Within BEEF-vdW, Ir2Cd3 (P-3m1) is found to have an elastic constant C33 of 227.9 GPa, an elastic constant C44 of 24.35 GPa, a Poisson's ratio (Hill average) of 0.409, a longitudinal speed of sound in a polycrystal of 3.329 km/s, a transverse speed of sound in a polycrystal of 1.309 km/s and an elastic Debye temperature of 161.6 K.